Computed values

Sn₃Bi₂Sb₆ (R3̄m); r2SCAN+rVV10, for the best-conducting or the mean polarisation; first plasmon energy E_p (best-conducting or mean polarisation): 14.94 eV